Simulation summary

Q: What does r²SCAN give for K3Sc(PO4)2 (space group P-3)?
A: The formation energy is -2.79 eV atom⁻¹.

Task: estimate the r2SCAN+rVV10 result for NaIrCl6 (space group C2/c).
Answer: formation energy -0.97 eV atom⁻¹

Q: What does r²SCAN give for Zr3RuN (space group Cmcm)?
A: The formation energy is -1.06 eV atom⁻¹.

Task: estimate the r2SCAN+rVV10 result for CuAl(SO4)2Cl·14H2O (space group P-1).
Answer: formation energy -1.24 eV atom⁻¹

Task: estimate the r²SCAN result for TaW2Mo (space group Immm).
Answer: formation energy -0.12 eV atom⁻¹

Q: What does r2SCAN+U give for Rb2Na4Co2O5 (space group P4_2/mnm)?
A: The formation energy is -1.40 eV atom⁻¹.

Task: estimate the r2SCAN+rVV10 result for Na2Cd2Se2S (space group C2/m).
Answer: formation energy -0.95 eV atom⁻¹

Q: What does r2SCAN+rVV10 give for Hg3GaAsSCl4 (space group P6_3mc)?
A: The formation energy is -0.84 eV atom⁻¹.

Q: What does r²SCAN give for Ni6BAs2 (space group P-62m)?
A: The formation energy is -0.27 eV atom⁻¹.

Task: estimate the r²SCAN result for Cu2InSi (space group P2_1/m).
Answer: formation energy 0.02 eV atom⁻¹

Task: estimate the r2SCAN+rVV10 result for Ag2MgSnTe4 (space group I-4).
Answer: formation energy -0.35 eV atom⁻¹

Q: What does r²SCAN give for V4GaSn (space group P4/mmm)?
A: The formation energy is -0.19 eV atom⁻¹.